Calculated properties

* Cu₃Au₃Ag₂In₆Sn₂ [Fmm2]: r²SCAN mean distance from Cu to its 9 nearest neighbours 2.839 Å